First-principles data

At the PBEsol (partly with r2SCAN force constants) + T-matrix and Boltzmann transport level, Nb on C's site in 3C-SiC in F-43m (charge +1, Nb relaxed off the site, no free-carrier scattering, 1e20 defects/cm³) (remark: the same calculation in r2SCAN missed its lab check on dopants that give free carriers; the defect's scattering is probably a little low; may not be converged in the phonon mesh; from a small supercell, whose images affect the defect strongly) shows a lattice thermal conductivity at 300 K (free paths limited by boundaries to 20 nm) of 25.1 W/(m K), a lattice thermal conductivity at 300 K (free paths limited by boundaries to 100 nm) of 46.5 W/(m K) and a lattice thermal conductivity at 300 K (free paths limited by boundaries to 1000 nm) of 67.7 W/(m K).
At the HSE06 (partly with r2SCAN force constants) + T-matrix and Boltzmann transport level, a substitutional F atom (FSi) in Si (neutral charge state, 1 unpaired electron, off-site F, resembling a vacancy–interstitial pair, defect concentration 1 × 10²⁰ cm⁻³) (remark: the same calculation in r2SCAN missed its lab check; leaves out scattering by the defect's spin or reorientation; rough, as its spin state depends on the k-points; rough, as an atom is too loosely held to be harmonic) shows a lattice thermal conductivity at 300 K (free paths limited by boundaries to 20 nm) of 11.4 W/(m K), a lattice thermal conductivity at 300 K (free paths limited by boundaries to 100 nm) of 18.4 W/(m K) and a lattice thermal conductivity at 300 K (free paths limited by boundaries to 1000 nm) of 24.7 W/(m K).
At the PBEsol (partly with r2SCAN force constants) + T-matrix and Boltzmann transport level, a substitutional Y atom (YC) in diamond (C) (charge -1, defect conc. 1E20 cm-3, w/o free-carrier scattering) (remark: the same calculation in r2SCAN missed its lab check on dopants that give free carriers; from a small supercell, whose images affect the defect strongly) shows a lattice thermal conductivity at 300 K (free paths limited by boundaries to 20 nm) of 60.4 W/(m K), a lattice thermal conductivity at 300 K (free paths limited by boundaries to 100 nm) of 152 W/(m K) and a lattice thermal conductivity at 300 K (free paths limited by boundaries to 1000 nm) of 271 W/(m K).
At the r2SCAN + T-matrix and Boltzmann transport level, a Li substitutional on Ga (LiGa) in gallium nitride (GaN) (q = -2, defect density 1×10²⁰ cm⁻³, without phonon-carrier scattering, orientational average) (remark: this method missed its lab check on dopants that give free carriers) shows a lattice thermal conductivity at 300 K (with only the defect's mass change) of 163 W/(m K).
At the HSE06 (partly with r2SCAN force constants) + T-matrix and Boltzmann transport level, a Sb substitutional on Ga (SbGa) in gallium phosphide (GaP) (charge state +2, free-carrier scattering neglected) (remark: the same calculation in r2SCAN missed its lab check on dopants that give free carriers; the defect's scattering is probably a little low) shows a lattice thermal conductivity at 300 K (1e17 defects/cm³) of 114 W/(m K), a lattice thermal conductivity at 300 K (1e18 defects/cm³) of 113 W/(m K), a lattice thermal conductivity at 300 K (1e19 defects/cm³) of 103 W/(m K), a lattice thermal conductivity at 300 K (1e20 defects/cm³) of 63.6 W/(m K) and a lattice thermal conductivity at 300 K (1e21 defects/cm³) of 26.2 W/(m K).
At the PBEsol (partly with r2SCAN force constants) + T-matrix and Boltzmann transport level, a vanadium substitutional on Ga in zinc indium gallium oxide (ZnInGaO₄) in R3m (ordered cell, q = +2, no phonon-electron scattering, isotropic average) (remark: the same calculation in r2SCAN missed its lab check on dopants that give free carriers; the defect's scattering is probably a little low; the real, disordered material conducts heat much less well) shows a lattice thermal conductivity at 300 K (1e17 defects/cm³) of 23.2 W/(m K), a lattice thermal conductivity at 300 K (1e18 defects/cm³) of 23.2 W/(m K), a lattice thermal conductivity at 300 K (1e19 defects/cm³) of 23.0 W/(m K), a lattice thermal conductivity at 300 K (1e20 defects/cm³) of 21.2 W/(m K) and a lattice thermal conductivity at 300 K (1e21 defects/cm³) of 14.6 W/(m K).
According to PBEsol (partly with r2SCAN force constants) + T-matrix and Boltzmann transport, Ca on Ga's site in beta-Ga2O3 in C2/m (octahedral Ga site, charge -1, no free-carrier scattering, 1e20 defects/cm³, averaged over directions) (remark: the same calculation in r2SCAN missed its lab check on dopants that give free carriers; the defect's scattering is probably a little low) has a lattice thermal conductivity at 300 K (with only the defect's force-constant change) of 14.8 W/(m K).
At the HSE06 (partly with r2SCAN force constants) + T-matrix and Boltzmann transport level, P on O's site in alpha-Al2O3 in R-3c (charge +5, P relaxed off the site, like an interstitial beside a vacancy, no free-carrier scattering, 1e20 defects/cm³, averaged over directions) (remark: the same calculation in r2SCAN missed its lab check on dopants that give free carriers; the defect's scattering is probably a little low) shows a lattice thermal conductivity at 300 K (free paths limited by boundaries to 20 nm) of 8.76 W/(m K), a lattice thermal conductivity at 300 K (free paths limited by boundaries to 100 nm) of 12.7 W/(m K) and a lattice thermal conductivity at 300 K (free paths limited by boundaries to 1000 nm) of 18.3 W/(m K).
According to HSE06 (partly with r2SCAN force constants) + T-matrix and Boltzmann transport, interstitial As in wurtzite AlN in P63mc (charge -1, no free-carrier scattering, 1e20 defects/cm³) (remark: the same calculation in r2SCAN missed its lab check on dopants that give free carriers; the defect's scattering is probably a little low; rough, as a distortion around the defect is nearly unstable) has a lattice thermal conductivity at 300 K (perpendicular to c) of 67.4 W/(m K) and a lattice thermal conductivity at 300 K (along c) of 80.8 W/(m K).
At the r2SCAN + T-matrix and Boltzmann transport level, the O interstitial (Oᵢ) in aluminum antimonide (AlSb) (charge -2, defect conc. 1E20 cm-3, w/o free-carrier scattering) (remark: this method missed its lab check on dopants that give free carriers; the defect's scattering is probably a little low) shows a lattice thermal conductivity at 300 K (free paths limited by boundaries to 20 nm) of 3.50 W/(m K), a lattice thermal conductivity at 300 K (free paths limited by boundaries to 100 nm) of 6.21 W/(m K) and a lattice thermal conductivity at 300 K (free paths limited by boundaries to 1000 nm) of 10.8 W/(m K).
At the r2SCAN + T-matrix and Boltzmann transport level, a Ge substitutional on As (GeAs) in indium arsenide (InAs) (charge state -1, free-carrier scattering neglected) (remark: this method missed its lab check on dopants that give free carriers; the defect's scattering is probably a little low; the change in the bonds probably reaches beyond the atoms calculated; the host's gap nearly or wholly closes in this functional) shows a lattice thermal conductivity at 300 K (1e17 defects/cm³) of 24.2 W/(m K), a lattice thermal conductivity at 300 K (1e18 defects/cm³) of 24.1 W/(m K), a lattice thermal conductivity at 300 K (1e19 defects/cm³) of 23.8 W/(m K), a lattice thermal conductivity at 300 K (1e20 defects/cm³) of 21.6 W/(m K) and a lattice thermal conductivity at 300 K (1e21 defects/cm³) of 14.8 W/(m K).
According to HSE06 (partly with r2SCAN force constants) + T-matrix and Boltzmann transport, a vacancy on N's site in BN in F-43m (charge +1, no free-carrier scattering, 1e20 defects/cm³) (remark: the same calculation in r2SCAN missed its lab check on dopants that give free carriers; the defect's scattering is probably a little low; from a small supercell, whose images affect the defect strongly; a lower structure may have been missed; this charge state may not be the stable one) has a lattice thermal conductivity at 300 K (free paths limited by boundaries to 20 nm) of 55.5 W/(m K), a lattice thermal conductivity at 300 K (free paths limited by boundaries to 100 nm) of 130 W/(m K) and a lattice thermal conductivity at 300 K (free paths limited by boundaries to 1000 nm) of 248 W/(m K).
At the HSE06 (partly with r2SCAN force constants) + T-matrix and Boltzmann transport level, interstitial Mo in zinc-blende GaAs in F-43m (neutral, 1e20 defects/cm³) (remark: the same calculation in r2SCAN missed its lab check; from a small supercell, whose images affect the defect strongly) shows a lattice thermal conductivity at 300 K (free paths limited by boundaries to 20 nm) of 5.09 W/(m K), a lattice thermal conductivity at 300 K (free paths limited by boundaries to 100 nm) of 9.25 W/(m K) and a lattice thermal conductivity at 300 K (free paths limited by boundaries to 1000 nm) of 15.8 W/(m K).